Simulation summary

hybrid DFT (HSE06) run on Zn₃CdHg₂Se₄Te₂ (Cm) finished: enthalpy of mixing ΔH_mix from the P3m1 end members Cd₂HgSe₂Te and Zn₂HgSe₂Te = 7.541 meV/atom